Simulation summary

| Compound | System | Theory | Remark | Adsorption energy (negative if bound) [eV] |
|---|---|---|---|---|
| Rh(CH2CHCH2)(CO)2 on Al/Rh-terminated RhAl(110) with 15.8 preadsorbed Al atoms/nm² | 1.01 nm² cell | optB88-vdW//rev-vdW-DF2 | the same calculation in rev-vdW-DF2 missed its lab check on clean surfaces; the surface itself rearranges | -2.27 |
| N2 on Ru(0001) with 1.9 preadsorbed MeCp ligands per nm² | 1.59 nm² cell | RPBE//rev-vdW-DF2 | the same calculation in rev-vdW-DF2 missed its lab check on clean surfaces | -0.22 |